{"compound": "Sr4SnAs", "space_group": "Cmcm", "method": "DFT-HSE06", "average volume per atom [Å³/atom]": 36}
{"compound": "IrRu7", "space_group": "Fm-3m", "system": "on the lattice of IrPt7", "method": "HSE03", "calculated energy gap [eV]": 0.0}
{"compound": "W", "space_group": "Pm-3n", "system": "+1% uniaxial strain along [110], other dimensions held", "method": "r2SCAN+SOC", "calculated energy gap [eV]": 0.0, "measured": "unstrained W (β, Pm-3n): band gap = 0 eV (a metal, no gap)"}
{"compound": "Zr4CN", "space_group": "Cmmm", "system": "+2% biaxial strain in the (010) plane", "method": "DFT-HSE06", "D(E) averaged from about 0.2 eV below to about 0.2 eV above EF [states/eV per atom]": 0.431, "energy relative to the unstrained structure [meV atom⁻¹]": 15.70, "average in-plane stress (tensile positive) [GPa]": 7.306}
{"compound": "In5As4Sb", "space_group": "Imm2", "method": "PET-OMAD-S (machine-learned potential)", "Debye temperature (elastic) [K]": 220.0}
{"compound": "MgGeP2", "space_group": "P-4m2", "system": "-1% uniaxial strain along [100]", "method": "DFT (LDA)", "remark": "doubtful: the gap is so narrow that the bands may be crossed or inverted", "calculated minimum direct energy gap [eV]": 0.091, "measured": "unstrained MgGeP2 (sphalerite, F-43m): band gap = 2.0 eV"}
{"compound": "Al3ScO6", "space_group": "P-6m2", "method": "SevenNet-l3i5 (machine-learned potential)", "average volume per atom [Å³/atom]": 10}
{"compound": "Sn2Ge5Si", "space_group": "P3m1", "system": "-3% uniaxial strain along [0001]", "method": "PET-OMat-S (machine-learned potential)", "lowest ω_opt(Γ) (< 0 if imaginary) [cm^-1]": 35.72}
{"compound": "BiRbK2F6", "space_group": "R3", "system": "+3% biaxial strain in the (11-20) plane, other dimensions held", "method": "DFT-r2SCAN", "lowest ω_opt(Γ) (< 0 if imaginary) [cm^-1]": 73.19, "mean electronic dielectric constant ε∞": 2.056, "isotropically averaged refractive index n(λ → ∞)": 1.434}
{"compound": "Al3P2As", "space_group": "P63mc", "method": "DFT-PBEsol", "bulk modulus B [GPa]": 82}
{"compound": "BaAgAuGa2", "space_group": "Imm2", "method": "DFT-HSE06", "calculated energy gap [eV]": 0.0}
{"compound": "AlPdZrLi", "space_group": "F-43m", "method": "PET-MAD-S 1.6+D3(BJ) (machine-learned potential)", "isotropic shear modulus μ (Hill approximation) [GPa]": 61.57, "Hill Young's modulus EH [GPa]": 157.1, "elastic modulus C11 [GPa]": 169.4, "elastic modulus C12 [GPa]": 90.64, "elastic modulus C44 [GPa]": 83.10, "Poisson's ratio (Hill)": 0.276}
{"compound": "GaMn2Si", "space_group": "P4/mmm", "method": "PET-OMat-S (machine-learned potential)", "ΔEf [eV/atom]": -0.2}
{"compound": "Cs3H2F", "space_group": "Immm", "system": "+1.5% biaxial strain in the (001) plane, other dimensions held", "method": "SevenNet-l3i5 (machine-learned potential)", "energy relative to the unstrained structure [meV atom⁻¹]": 0.551, "average in-plane stress (tensile positive) [GPa]": 0.171}
{"compound": "zinc-blende SiGe", "space_group": "F-43m", "system": "at 1.5 GPa", "method": "DFT-r2SCAN", "average volume per atom [Å³/atom]": 21}
{"compound": "AlGaSrS4", "space_group": "P4/nbm", "method": "DFT-HSE06", "electron effective mass [m_e]": 0.39}